With HSE06, we obtain for Sc3InY2N6 [No. 156] a calculated bandgap energy of 1.38 eV. With optB88-vdW, we obtain for ScHfRh2 [No. 225] a calculated bandgap energy of 0.00 eV. Calculations on Ta3RuN4 [No. 164] with HSE06 yield a calculated bandgap energy of 0.00 eV. With HSE12s, we obtain for Sn3Si6C [Imm2] (+1% biaxial strain in the (001) plane) a calculated bandgap energy of 0.00 eV. With rVV10, we obtain for Mg2CdZn2Se5 [No. 160] (under biaxial strain of +1.5% in the (0001) plane, other dimensions fixed) a calculated bandgap energy of 0.88 eV. With BLYP, we obtain for Ba2Au3Pb [No. 25] a calculated bandgap energy of 0.00 eV. Calculations on rhombohedral Bi2Se3 [R-3m] (-4.5% uniaxial strain along [0001], other dimensions held) with HSEsol yield a calculated bandgap energy of 0.45 eV. Measurements on unstrained Bi2Se3 (tetradymite, R-3m) find a band gap of 0.27 eV (298 K). With HSE12s, we obtain for Sr2Mn2OSe2F2 [No. 139] (under 12 GPa) a calculated bandgap energy of 2.85 eV.